- ordered Cd0.5Zn1.5PbO4 [R-3m]: PET-OMAD-S (machine-learned potential) (remark: without LO-TO splitting) top zone-centre optical mode 569 cm-1